Computed values

With r²SCAN+rVV10, we obtain for a shorted capacitor of polar (Pca21) Hf0.5Zr0.5O2 (111) between Ru(0001) electrodes (8 cation planes thick, ordered alloy, hcp Ru strained to fit the film, abrupt single-domain model, polarization counted from cubic fluorite, at the interface that the polarization points toward) (remark: not checked against measurements) a number of contacts from film Hf to electrode Ru, normalized by interface area of 13.3 per nm², a d_min(Hf_film–Ru_electrode) of 3.00 Å and an avg. contact length, film Hf to electrode Ru of 3.30 Å.